Computed values

splitting of the silicon model compound SiH(SiH₃)₂-SiH₃ at the Si-Si bond by the OH⁻ anion in water, no further explicit waters, etchant at 1 mol/L, associative path
functional: ωB97M-V/C-PCM//B3LYP-D4
remark: this method missed its lab check; the change with temperature is unreliable; with so few waters the barrier may be far off
log10 of the Eyring rate per bond in s⁻¹ (80 °C, 1 mol/L of etchant): 9.0

wet-etch step in which H₃PO₄ in water breaks the Si-O bond of the SiO₂ cluster model Si(OH)₃-OSi(OH)₃, 2 additional explicit water molecules, 1 M etchant, associative mechanism
functional: PBE0-D3(BJ)/SMD//B3LYP-D4
remark: this method missed its lab check; the change with temperature is unreliable
log10 of the Eyring rate per bond in s⁻¹ (80 °C, 1 mol/L of etchant): 0.5
log10 of the Eyring rate per bond in s⁻¹ (160 °C, 1 mol/L of etchant): 0.9

aqueous cleavage of the Si-Si bond of Si(OSiH3)2(SiH3)-SiH3 (a cluster model of silicon under its native oxide) by F⁻, 3 additional explicit water molecules, 1 M etchant, associative mechanism
functional: PBE0-D3(BJ)/SMD//B3LYP-D4
remark: this method missed its lab check; the change with temperature is unreliable; B3LYP-D4 and ωB97M-V disagree, so the saddle may be misplaced
log10 of the Eyring rate per bond in s⁻¹ (80 °C, 1 mol/L of etchant): 0.6

aqueous cleavage of the Si-H bond of Si-H on the dimer of a nine-atom cage cut from Si(100) and capped with H (a cluster model of silicon) by HF2⁻ with NH4⁺, 3 extra explicit H2O, [preassociated etchant] = 1 M, associative mechanism
functional: LC-ωPBE-D3(BJ)/SMD//B3LYP-D4
remark: this method missed its lab check; the change with temperature is unreliable
log10 of the Eyring rate per bond in s⁻¹ (80 °C, 1 mol/L of preassociated etchant): -7.2

the aqueous cleavage of the Si-O bond of Si(OSiH3)(OH)2-OH (a cluster model of SiO2) by HF with H3PO4, 3 further explicit waters, etchant at 1 mol/L, its parts already together, associative path
functional: r2SCAN-D4/SMD//B3LYP-D4
remark: this method missed its lab check; the change with temperature is unreliable
log10 of the Eyring rate per bond in s⁻¹ (80 °C, 1 mol/L of preassociated etchant): 4.2
log10 of the Eyring rate per bond in s⁻¹ (160 °C, 1 mol/L of preassociated etchant): 3.6

cleavage of the Sn–O bond by aqueous HF₂⁻ in the Sn(OH)₃-OSn(OH)₃ cluster model of SnO₂, explicit solvation by 2 further H2O, 1 mol dm⁻³ etchant, mechanism in which the metal first coordinates the new ligand
functional: LC-ωPBE-D3(BJ)/SMD//B3LYP-D4
remark: this method missed its lab check; the change with temperature is unreliable; the metal has fewer neighbors than in many solids, so may react far more easily than its film; the metal may hold too few waters; ωB97M-V's barriers on metals are below measured ones; forms with a further bridge, which can be much lower, were left out
log10 of the Eyring rate per bond in s⁻¹ (80 °C, 1 mol/L of etchant): 4.5

Si-C bond rupture in the SiF₃-CH₂Cl model cluster by acid hydrolysis with H₃O⁺(aq), representing a pristine or plasma-processed low-k film, 3 additional explicit water molecules, 1 M etchant, associative mechanism
functional: r2SCAN-D4/SMD//B3LYP-D4
remark: this method missed its lab check; the change with temperature is unreliable; probably too high, as the hydronium must stay beside the bond
log10 of the Eyring rate per bond in s⁻¹ (80 °C, 1 mol/L of etchant): -12.4
log10 of the Eyring rate per bond in s⁻¹ (160 °C, 1 mol/L of etchant): -9.7

aqueous acid attack by H₃O⁺ on cluster-modeled InP (In(OH)₂(H₂O)-PH₂) with hydrolytic In-P bond rupture, microsolvated with 1 extra H2O, 1 mol·L⁻¹ etchant, hydrolysis mechanism
functional: DLPNO-CCSD(T)/CBS//B3LYP-D4 plus ωB97M-V/SMD solvation
remark: this method missed its lab check; the change with temperature is unreliable; the metal has fewer neighbors than in many solids, so may react far more easily than its film; the metal may hold too few waters; with so few waters the barrier may be far off; ωB97M-V's barriers on metals are below measured ones
log10 of the Eyring rate per bond in s⁻¹ (80 °C, 1 mol/L of etchant): -3.9
log10 of the Eyring rate per bond in s⁻¹ (160 °C, 1 mol/L of etchant): -1.3